Computed values

Task: estimate the r²SCAN+rVV10 result for the band of the O-H stretch of weakly hydrogen-bonded OH bonded to Al (one mode per cell) at the reacting site after the step O-H* + HfCl4 → O-HfCl3* + HCl on (OH + H)/AlN(10-10) at full coverage (one OH atop each surface Al, one H atop each surface N) (supercell cross-section 0.9 nm²) (remark: not checked against measurements; the product may have lower forms).
Answer: IR intensity per cell with the field normal to the surface 9.9 km/mol

Q: What does r²SCAN+rVV10 give for the band of the O-H stretch of weakly hydrogen-bonded OH bonded to two Zn (one mode per cell) at the reacting site before the step O-HfCl3* + H2O → O-HfCl2(OH)* + HCl (earlier: HfCl4 binds at O-H and loses Cl as HCl) on amorphous InGaZnO4 surface carrying 6.9 × 10¹⁴ OH/cm² (supercell cross-section 1.2 nm²) (remark: not checked against measurements; one small patch, and a learned potential made the glass; other bonds also changed, which the equation doesn't show)?
A: The IR intensity per cell with the field normal to the surface is 26 km/mol.